First-principles data

1. short-circuited TiN(111)/Al₀.₆₇Sc₀.₃₃N(0001)/TiN(111) capacitor with a wurtzite film and Ti-terminated electrodes, 8 cation planes thick, ordered alloy with zigzag chains of the rarer cation, rock-salt TiN strained to fit the film, single domain, with Al in place of the metal of the electrode's first plane at its top interface, at the top electrode: RPBE on r²SCAN+rVV10 geometries (remark: the same calculation in r2SCAN+rVV10 missed its lab check; the electrode is strained by up to 5.6%; an interface reacted; includes any change in the interface's bonding) ferroelectric modulation of the electron barrier height (polarisation away from minus towards the electrode) -0.98 eV
2. W/o-Hf₀.₅Zr₀.₅O₂/W stack in short circuit ((001)-oriented Pca2_1 film, (110)-oriented metal), 8 cation planes thick, ordered alloy, bcc W strained to fit the film, abrupt single-domain model, polarization counted from cubic fluorite, with Ru in place of the metal of the electrode's first plane at its top interface, at the bottom electrode: RPBE on r²SCAN+rVV10 geometries (remark: the same calculation in r2SCAN+rVV10 missed its lab check; an electrode reconstructed; includes any change in the interface's bonding) ferroelectric modulation of the electron barrier height (polarisation away from minus towards the electrode) -0.40 eV
3. short-circuited TaC(111)/ZnO(0001)/TaC(111) capacitor with a wurtzite film and Ta-terminated electrodes, 8-cation-layer monodomain film, rock-salt TaC electrodes strained to match it: r²SCAN+rVV10 (remark: this method missed its lab check; an interface reacted; sensitive to the k-mesh; carriers spilled into the film in r2SCAN+rVV10, so barriers and fields reflect a pinned band edge, not the interface; includes any change in the interface's bonding) ferroelectric modulation of the electron barrier height (polarisation away from minus towards the electrode) -1.06 eV, effective screening length λ_eff -0.052 Å
4. a shorted capacitor of polar (Pca21) ZrO2 (001) between NiAl(110) electrodes, 8 cation planes thick, CsCl-type NiAl strained to fit the film, abrupt single-domain model, polarization counted from cubic fluorite: RPBE on r²SCAN+rVV10 geometries (remark: the same calculation in r2SCAN+rVV10 missed its lab check; the electrode is strained by up to 7.8%; an electrode reconstructed; includes any change in the interface's bonding) ferroelectric modulation of the electron barrier height (polarisation away from minus towards the electrode) 0.19 eV
5. a shorted capacitor of polar (Pca21) Hf0.5Zr0.5O2 (001) between N-ended TiN(111) electrodes, 8 cation planes thick, ordered alloy, rock-salt TiN strained to fit the film, abrupt single-domain model, polarization counted from cubic fluorite, with 1/2 O added for each outermost cation at its top interface, at the top electrode: RPBE on r²SCAN+rVV10 geometries (remark: the same calculation in r2SCAN+rVV10 missed its lab check; an electrode reconstructed; includes any change in the interface's bonding) ferroelectric modulation of the electron barrier height (polarisation away from minus towards the electrode) 0.45 eV
6. a shorted capacitor of polar (Pca21) ZrO2 (001) between Rh(111) electrodes, 8 cation planes thick, fcc Rh strained to fit the film, abrupt single-domain model, polarization counted from cubic fluorite: LDA on r²SCAN+rVV10 geometries (remark: the same calculation in r2SCAN+rVV10 missed its lab check; includes any change in the interface's bonding) ferroelectric modulation of the electron barrier height (polarisation away from minus towards the electrode) -0.64 eV
7. short-circuited TiN(111)/Pca2_1-HfO₂(001)/TiN(111) heterostructure with each electrode terminated by its Ti plane, 8 cation planes thick, rock-salt TiN strained to fit the film, abrupt single-domain model, polarization counted from cubic fluorite, with 1 O removed for each outermost cation at its top interface, at the bottom electrode: RPBE on r²SCAN+rVV10 geometries (remark: the same calculation in r2SCAN+rVV10 missed its lab check; electrons in the film probably pin an interface's barrier; includes any change in the interface's bonding) ferroelectric modulation of the electron barrier height (polarisation away from minus towards the electrode) -0.26 eV
8. wurtzite ZnO(0001) capacitor with shorted MoSi₂(110) electrodes, 8 cation-layer film, strained tetragonal MoSi₂ commensurate with the film, abrupt interfaces, one polarization domain: PBEsol on r²SCAN+rVV10 geometries (remark: the same calculation in r2SCAN+rVV10 missed its lab check; the electrode is strained by up to 5.6%; carriers spilled into the film in r2SCAN+rVV10, so barriers and fields reflect a pinned band edge, not the interface; includes any change in the interface's bonding) ferroelectric modulation of the electron barrier height (polarisation away from minus towards the electrode) -0.70 eV
9. short-circuited NbN(111)/Al₀.₈₆Sc₀.₁₄N(0001)/NbN(111) capacitor with a wurtzite film and N-terminated electrodes, monodomain ordered-alloy slab of 8 cation planes, minority cations forming zigzag chains, NaCl-structure NbN strained to be commensurate with the slab: PBEsol with a finer k-mesh on r²SCAN+rVV10 geometries (remark: the same calculation in r2SCAN+rVV10 missed its lab check; an electrode reconstructed; an interface reacted; includes any change in the interface's bonding) ferroelectric modulation of the electron barrier height (polarisation away from minus towards the electrode) 0.55 eV
10. Mo/o-Hf₀.₅Zr₀.₅O₂/Mo stack in short circuit ((001)-oriented Pca2_1 film, (110)-oriented metal), 8 cation planes thick, ordered alloy, bcc Mo strained to fit the film, abrupt single-domain model, polarization counted from cubic fluorite, with Ti in place of the metal of the electrode's first plane at its top interface, at the bottom electrode: RPBE on r²SCAN+rVV10 geometries (remark: the same calculation in r2SCAN+rVV10 missed its lab check; a band edge is near the Fermi level in r2SCAN+rVV10, so carriers may spill into the film; electrons in the film probably pin an interface's barrier; includes any change in the interface's bonding) ferroelectric modulation of the electron barrier height (polarisation away from minus towards the electrode) -0.17 eV
11. short-circuited VN(111)/Pca2_1-Hf₀.₅Zr₀.₅O₂(001)/VN(111) heterostructure with each electrode terminated by its N plane, thickness: 8 cation planes, alloy: ordered, electrodes: VN (B1) strained to the film, model: abrupt single-domain, P reference: cubic fluorite: PBEsol on r²SCAN+rVV10 geometries (remark: the same calculation in r2SCAN+rVV10 missed its lab check; an electrode reconstructed; sensitive to spin; includes any change in the interface's bonding) ferroelectric modulation of the electron barrier height (polarisation away from minus towards the electrode) -1.42 eV
12. shorted metal/ferroelectric/metal capacitor with a tetragonal PbTiO₃ (001) film (space group P4mm) between a SrO-ended SrRuO₃(001) bottom contact and a Pd(001) top contact, 17 cation planes thick, ending in TiO2, cubic perovskite SrRuO3 and fcc Pd strained to fit the film, abrupt single-domain model, at the bottom electrode: r²SCAN+rVV10 (remark: this method missed its lab check; sensitive to spin; a band edge is near the Fermi level in r2SCAN+rVV10, so carriers may spill into the film; carriers spilled into the film in r2SCAN+rVV10, so barriers and fields reflect a pinned band edge, not the interface; includes any change in the interface's bonding) ferroelectric modulation of the electron barrier height (polarisation away from minus towards the electrode) 1.80 eV, effective screening length λ_eff 0.148 Å
13. a shorted capacitor of wurtzite Al0.67Sc0.33N (0001) on Pt(111) and under Au(111), 8 cation planes thick, ordered alloy with zigzag chains of the rarer cation, fcc Pt and fcc Au strained to fit the film, abrupt single-domain model, at the top electrode: r²SCAN+rVV10 (remark: this method missed its lab check; includes any change in the interface's bonding) ferroelectric modulation of the electron barrier height (polarisation away from minus towards the electrode) 0.86 eV, effective screening length λ_eff 0.037 Å
14. a shorted capacitor of polar (Pca21) Hf0.5Zr0.5O2 (001) between RuAl(110) electrodes, 8 cation planes thick, ordered alloy, CsCl-type RuAl strained to fit the film, abrupt single-domain model, polarization counted from cubic fluorite, with 1/2 O added and 1/2 H added for each outermost cation at its top interface, at the top electrode: r²SCAN+rVV10 (remark: this method missed its lab check; includes any change in the interface's bonding) ferroelectric modulation of the electron barrier height (polarisation away from minus towards the electrode) -0.22 eV, effective screening length λ_eff -0.018 Å
15. short-circuited TiN(111)/Pca2_1-ZrO₂(001)/TiN(111) heterostructure with each electrode terminated by its Ti plane, 8 cation planes thick, rock-salt TiN strained to fit the film, abrupt single-domain model, polarization counted from cubic fluorite, with 1/2 O removed for each outermost cation at its top interface, at the bottom electrode: PBEsol on r²SCAN+rVV10 geometries (remark: the same calculation in r2SCAN+rVV10 missed its lab check; a band edge is near the Fermi level in r2SCAN+rVV10, so carriers may spill into the film; electrons in the film probably pin an interface's barrier; includes any change in the interface's bonding) ferroelectric modulation of the electron barrier height (polarisation away from minus towards the electrode) 0.19 eV
16. a shorted capacitor of polar (Pca21) Hf0.5Zr0.5O2 (001) between Ta-ended TaN(111) electrodes, 8 cation planes thick, ordered alloy, rock-salt TaN strained to fit the film, abrupt single-domain model, polarization counted from cubic fluorite, with 1/2 O removed and 1/2 N added for each outermost cation at its top interface, at the top electrode: PBEsol on r²SCAN+rVV10 geometries (remark: the same calculation in r2SCAN+rVV10 missed its lab check; an electrode reconstructed; a band edge is near the Fermi level in r2SCAN+rVV10, so carriers may spill into the film; electrons in the film probably pin an interface's barrier; includes any change in the interface's bonding) ferroelectric modulation of the electron barrier height (polarisation away from minus towards the electrode) 0.97 eV
17. Ru/o-ZrO₂/Ru stack in short circuit ((111)-oriented Pca2_1 film, (0001)-oriented metal), 6 cation planes thick, hcp Ru strained to fit the film, abrupt single-domain model, polarization counted from cubic fluorite, with 1/2 H added for each outermost cation at its top interface, at the top electrode: r²SCAN+rVV10 (remark: this method missed its lab check; includes any change in the interface's bonding) ferroelectric modulation of the electron barrier height (polarisation away from minus towards the electrode) 0.00 eV, effective screening length λ_eff 0.000 Å
18. short-circuited Ni(111)/wurtzite Al₀.₇₅Y₀.₂₅N(0001)/Ni(111) capacitor, MFM stack with abrupt interfaces, single-domain FE of 8 cation layers, lower-fraction cation in ordered zigzag chains, FCC nickel strained to the FE lattice: PBEsol on r²SCAN+rVV10 geometries (remark: the same calculation in r2SCAN+rVV10 missed its lab check; includes any change in the interface's bonding) ferroelectric modulation of the electron barrier height (polarisation away from minus towards the electrode) -0.38 eV
19. short-circuited Pt/o-Hf₀.₅Zr₀.₅O₂/Pt heterostructure (polar Pca2_1 phase, all layers (111)-oriented), 6 cation planes thick, ordered alloy, fcc Pt strained to fit the film, abrupt single-domain model, polarization counted from cubic fluorite, with Ta in place of all the outermost cations and 1/2 O added for each outermost cation at its top interface, at the top electrode: RPBE on r²SCAN+rVV10 geometries (remark: the same calculation in r2SCAN+rVV10 missed its lab check; an electrode reconstructed; includes any change in the interface's bonding) ferroelectric modulation of the electron barrier height (polarisation away from minus towards the electrode) -0.22 eV
20. a shorted capacitor of wurtzite Al0.86B0.14N (0001) between N-ended WN(0001) electrodes, 8 cation planes thick, ordered alloy with zigzag chains of the rarer cation, NiAs-type WN strained to fit the film, abrupt single-domain model: PBEsol with a finer k-mesh on r²SCAN+rVV10 geometries (remark: the same calculation in r2SCAN+rVV10 missed its lab check; the electrode is strained by up to 5.5%; an electrode reconstructed; includes any change in the interface's bonding) ferroelectric modulation of the electron barrier height (polarisation away from minus towards the electrode) -0.45 eV
21. metal-ferroelectric-metal stack of (001)-oriented P4mm PbZr₀.₅Ti₀.₅O₃ and Ir(001) electrodes at zero bias, 17 cation planes thick, ending in PbO, ordered alloy, fcc Ir strained to fit the film, abrupt single-domain model: TASK on r²SCAN+rVV10 geometries (remark: the same calculation in r2SCAN+rVV10 missed its lab check; includes any change in the interface's bonding) ferroelectric modulation of the electron barrier height (polarisation away from minus towards the electrode) -0.08 eV
22. shorted capacitor of wurtzite Al0.67Sc0.33N (0001) on Pt(111) and under Ti(0001), 8 cation planes thick, ordered alloy with zigzag chains of the rarer cation, fcc Pt and hcp Ti strained to fit the film, single domain, at the top electrode: spin-polarized r²SCAN+rVV10 on geometries relaxed without spin (remark: the same calculation in r2SCAN+rVV10 missed its lab check; an electrode reconstructed; an interface reacted; includes any change in the interface's bonding) ferroelectric modulation of the electron barrier height (polarisation away from minus towards the electrode) 0.22 eV
23. a shorted capacitor of polar (Pca21) Hf0.5Zr0.5O2 (111) between Ru(0001) electrodes, 6 cation planes thick, ordered alloy, hcp Ru strained to fit the film, abrupt single-domain model, polarization counted from cubic fluorite, with Ta in place of the metal of the electrode's first plane at its top interface, at the bottom electrode: r²SCAN+rVV10 (remark: this method missed its lab check; an electrode reconstructed; includes any change in the interface's bonding) ferroelectric modulation of the electron barrier height (polarisation away from minus towards the electrode) -0.29 eV, effective screening length λ_eff -0.038 Å
24. short-circuited Rh/o-Hf₀.₅Zr₀.₅O₂/Rh heterostructure (polar Pca2_1 phase, all layers (111)-oriented), 6 cation planes thick, ordered alloy, fcc Rh strained to fit the film, abrupt single-domain model, polarization counted from cubic fluorite, with 1/2 F added for each outermost cation at its top interface, at the top electrode: r²SCAN+rVV10 (remark: this method missed its lab check; rough, as the potential in the film isn't linear; includes any change in the interface's bonding) ferroelectric modulation of the electron barrier height (polarisation away from minus towards the electrode) -0.40 eV, effective screening length λ_eff -0.049 Å
25. metal-ferroelectric-metal stack of (001)-oriented P4mm PbZr₀.₅Ti₀.₅O₃ and V(001) electrodes at zero bias, 17 cation planes thick, ending in PbO, ordered alloy, bcc V strained to fit the film, single domain: spin-polarized r²SCAN+rVV10 on geometries relaxed without spin (remark: the same calculation in r2SCAN+rVV10 missed its lab check; the electrode is strained by up to 5.3%; an interface reacted; includes any change in the interface's bonding) ferroelectric modulation of the electron barrier height (polarisation away from minus towards the electrode) 0.40 eV
26. a shorted capacitor of polar (Pca21) Hf0.5Zr0.5O2 (001) between O-ended IrO2(100) electrodes, 8 cation planes thick, ordered alloy, rutile IrO2 strained to fit the film, abrupt single-domain model, polarization counted from cubic fluorite, with 1/2 N added for each outermost cation at its top interface, at the bottom electrode: PBEsol on r²SCAN+rVV10 geometries (remark: the same calculation in r2SCAN+rVV10 missed its lab check; an electrode reconstructed; includes any change in the interface's bonding) ferroelectric modulation of the electron barrier height (polarisation away from minus towards the electrode) 1.80 eV
27. WZ Al₀.₈₆Sc₀.₁₄N(0001) between (0001)-oriented cobalt plates with no voltage across them, 8 cation planes across the film, ordered cation sublattice with zigzag chains of the minority species, film's in-plane lattice imposed on hcp Co, abrupt interfaces and a single domain assumed: r²SCAN+rVV10 (remark: this method missed its lab check; an electrode reconstructed; includes any change in the interface's bonding) ferroelectric modulation of the electron barrier height (polarisation away from minus towards the electrode) -0.19 eV, effective screening length λ_eff -0.007 Å
28. a shorted capacitor of wurtzite ZnO (0001) between Mo-ended MoN(0001) electrodes, 8 cation planes thick, NiAs-type MoN strained to fit the film, single domain: PBEsol on r²SCAN+rVV10 geometries (remark: the same calculation in r2SCAN+rVV10 missed its lab check; an interface reacted; a band edge is near the Fermi level in r2SCAN+rVV10, so carriers may spill into the film; includes any change in the interface's bonding) ferroelectric modulation of the electron barrier height (polarisation away from minus towards the electrode) 0.26 eV
29. a shorted capacitor of wurtzite Al0.67Sc0.33N (0001) between Mo(110) electrodes, 8 cation planes thick, ordered alloy with zigzag chains of the rarer cation, bcc Mo strained to fit the film, abrupt single-domain model, with Sc in place of all the outermost cations at its top interface, at the bottom electrode: PBEsol with a finer k-mesh on r²SCAN+rVV10 geometries (remark: the same calculation in r2SCAN+rVV10 missed its lab check; carriers spilled into the film in r2SCAN+rVV10, so barriers and fields reflect a pinned band edge, not the interface; includes any change in the interface's bonding) ferroelectric modulation of the electron barrier height (polarisation away from minus towards the electrode) -0.56 eV
30. short-circuited CoSi₂(001)/Hf₀.₅Zr₀.₅O₂(001)/CoSi₂(001) capacitor with a ferroelectric Pca2_1 film and Co-terminated electrodes, monodomain ordered-alloy film 8 cation layers thick, fluorite-type CoSi₂ strained into registry with it, atomically sharp interfaces, cubic fluorite taken as zero polarization: LDA on r²SCAN+rVV10 geometries (remark: the same calculation in r2SCAN+rVV10 missed its lab check; the electrode is strained by up to 5.1%; includes any change in the interface's bonding) ferroelectric modulation of the electron barrier height (polarisation away from minus towards the electrode) -1.45 eV
31. short-circuited RuAl(001)/Ga₀.₆₇Sc₀.₃₃N(0001)/RuAl(001) capacitor with a wurtzite film and Al-terminated electrodes, abrupt-interface single-domain slab with 8 cation planes, minority cations forming ordered zigzag chains, film lattice imposed in plane on CsCl-type RuAl: LDA on r²SCAN+rVV10 geometries (remark: the same calculation in r2SCAN+rVV10 missed its lab check; includes any change in the interface's bonding) ferroelectric modulation of the electron barrier height (polarisation away from minus towards the electrode) 0.16 eV
32. metal-ferroelectric-metal stack of (001)-oriented P4mm PbZr₀.₅Ti₀.₅O₃ and Ni(001) electrodes at zero bias, 16 cation planes thick, ending in (Zr,Ti)O2 below and PbO above, ordered alloy, fcc Ni strained to fit the film, single domain, at the top electrode: PBEsol with a finer k-mesh on r²SCAN+rVV10 geometries (remark: the same calculation in r2SCAN+rVV10 missed its lab check; an interface reacted; carriers spilled into the film in r2SCAN+rVV10, so barriers and fields reflect a pinned band edge, not the interface; includes any change in the interface's bonding) ferroelectric modulation of the electron barrier height (polarisation away from minus towards the electrode) 0.09 eV